Calculated properties

| formula | symmetry | case | functional | remark | result | expt. |
|---|---|---|---|---|---|---|
| AuZr4As | P4/mcc, tetragonal | - | GAM | - | density of states within about 0.4 eV of the Fermi level 0.835 states/eV per atom | - |
| Sn6Mg5Ca | - | (010) film, ~14 Å thick ({110} of the parent tetragonal lattice) | DFT (r2SCAN) | doubtful | density of states within about 0.2 eV of the Fermi level 0.412 states/eV per atom | - |
| Zn2HgS3 | P2_1, monoclinic | (110) slab, slab thickness = 7.6 Å | HISS | - | ionization potential 6.99 eV | - |
| NiCs2H4 | I4/mmm, tetragonal | (100) slab, slab thickness = 15.2 Å | DFT (r2SCAN) | - | electron affinity 1.67 eV | - |
| Zr5Rh2Pt | Fmmm | - | DFT (r2SCAN) | - | lattice constant a 9.385 Å; lattice constant b 9.861 Å; lattice constant c 13.66 Å | - |
| TaHf2Ge6 | C222, orthorhombic | (001) slab, slab thickness = 20.7 Å | hybrid DFT (HSE06) | - | work function 3.86 eV | - |
| Cr2NbMoN4 | P3m1 | (11-20) surface, 4.2 Å film | DFT-PBEsol | - | work function 4.04 eV | - |
| Sn2ZnPdSr | P4/nmm, tetragonal | (100) slab, slab thickness = 9.1 Å | OFR2 | doubtful | density of states within about 0.2 eV of the Fermi level 0.560 states/eV per atom | - |
| AuBa2 | P-3m1, trigonal | substitutional Ag impurity at the Au site, 1 of 9 replaced | DFT (r2SCAN) | - | substitution energy 1.33 eV | - |
| zinc(II) sulfide | Cm, monoclinic | - | DFT (r2SCAN) | - | calculated widest gap near the Fermi level 2.875 eV; calculated gap between filled and empty levels 2.875 eV | ZnS (phase not stated): band gap = 3.7 eV (0 K) |
| Cu2PtRh | R3m, rhombohedral | (11-20) slab, slab thickness = 6.6 Å | r²SCAN+SOC | - | work function 4.67 eV | - |
| Au2KPSe4 | I222, orthorhombic | - | DFT-PBEsol | - | calculated widest gap near the Fermi level 0.552 eV; calculated gap between filled and empty levels 0.552 eV | - |